According to PBEsol+DMFT, Si_{Mg} in MgVO3 (magnesium vanadium oxide) [Cmcm, no. 63] (1/6 substitution) has a maximum PM-phase persistent d-shell moment of 1.959 Bohr magnetons and a largest instantaneous d-shell moment m_inst of 2.196 Bohr magnetons.
At the r2SCAN level, intermetallic Mg6Pd5Sn [Immm, no. 71] shows a lattice parameter a of 4.465 Å, a unit cell dimension b of 6.701 Å, a c-axis lattice parameter of 13.41 Å, a mass density of 6.596 g cm⁻³, an average nearest-neighbor distance of 2.735 Å and a closest atom–atom distance of 2.684 Å.
At the r2SCAN level, CaHf4Zn5 [P4/mmm] shows a calculated energy band gap of 0.0 eV.
According to HSE06, Sn [P43212, no. 96] has a median energy of optical transitions of 2.069 eV.
At the PET-OMat-S (machine-learned potential) level, Co3Ga4 [R-3m] shows an elastic stiffness constant C44 of 60.36 GPa, an isotropic Poisson ratio (VRH) of 0.292, a polycrystalline longitudinal sound velocity of 5.324 km/s, a polycrystalline transverse sound velocity of 2.888 km/s and an elastic Debye temperature θ_D of 405.5 K.
According to revTPSS, Al4P3As [P3m1, no. 156] (remark: doubtful: it includes the strain energy of another functional's geometry) has an E_f of -0.5 eV atom⁻¹.
According to r2SCAN+SOC, ZrHfCN [I-4m2, no. 119] has a DOS within ~0.2 eV of E_F of 0.220 states/eV per atom.
At the AM05 level, the (110) surface of La4PdAg3 [P4/mmm] (5.3 Å film) (remark: doubtful: it includes the strain energy of another functional's geometry) shows a specific surface energy of 0.9 J m-2.
According to r2SCAN+rVV10, the (101) surface of HfZr2Zn3 [P4/mmm] (12.4 Å film) has a DOS within ~0.2 eV of E_F of 0.772 states/eV per atom.
At the LDA level, Te_{Sb} (site 2 of 5) in Al4Ga2AsSb5 [C2, no. 5] (1/15 substitution) (remark: doubtful: it includes the strain energy of another functional's geometry) shows a substitution energy of 0.1 eV.
According to HSE06, Se_{Ti} in LiNbO3-type TiZnO3 [R3c, no. 161] (1/8 substitution) has a calculated widest band gap in the vicinity of the Fermi level of 3.990 eV and a calculated energy separation between the highest filled and lowest empty states of 3.990 eV. Experimentally, undoped TiZnO3 (R-3) has a band gap of 3.06 eV.
According to LDA, Mg_{Si} in Si2CN4 [Pc, no. 7] (1/8 substitution) (remark: doubtful: it includes the strain energy of another functional's geometry) has a substitution energy of 4.6 eV.